Calculated properties

formula; space group; theory; number of electrons in occupied 4p states per Ge atom; barycentre of the filled part of the Ge 4p band referenced to the Fermi energy [eV]
Ba2MgAu4Ge3; P-4m2; DFT-r2SCAN; 3.4; -2.88